Simulation summary

With TPSS, we obtain for CoPt in P63/mmc (magnetic moments reversed on every other (10-10) plane) (remark: doubtful: it includes the strain energy of another functional's geometry) an energy relative to the ferromagnetically initialized state of 214.2 meV per Co atom. With WC, we obtain for spherocobaltite (CoCO3) (NM calculation) (remark: doubtful: it includes the strain energy of another functional's geometry) an energy relative to the ferromagnetically initialized state of 456.4 meV per Co atom. With DFT-LDA, we obtain for fcc Co (magnetic moments reversed on every other (001) plane) (remark: doubtful: it includes the strain energy of another functional's geometry) an energy relative to the ferromagnetically initialized state of 38.55 meV per Co atom. Calculations on BaLaCo2O6 in P4/mmm (magnetic moments reversed on every other (001) plane) with LDA+U (remark: doubtful: it includes the strain energy of another functional's geometry) yield an energy relative to the ferromagnetically initialized state of 101.8 meV per Co atom. With LDA+U, we obtain for LiCdCoF6 in P-31c (NM calculation) (remark: doubtful: it includes the strain energy of another functional's geometry) an energy relative to the ferromagnetically initialized state of -661.4 meV per Co atom. Calculations on Co2ZrSnH6 in Amm2 (NM calculation) with optB86b-vdW (remark: doubtful: it includes the strain energy of another functional's geometry) yield an energy relative to the ferromagnetically initialized state of -0.19 meV per Co atom. Calculations on Co2Si in Fm-3m (magnetic moments reversed on every other (110) plane) with DFT-LDA (remark: doubtful: it includes the strain energy of another functional's geometry) yield an energy relative to the ferromagnetically initialized state of 1.17 meV per Co atom. Calculations on MgCo2 in P63/mmc (NM calculation) with WC (remark: doubtful: it includes the strain energy of another functional's geometry) yield an energy relative to the ferromagnetically initialized state of 39.07 meV per Co atom.